Computed values

Task: estimate the r²SCAN result for Nb17V6Tc8O16 in P4mm, tetragonal.
Answer: ΔE_f -1.60 eV atom⁻¹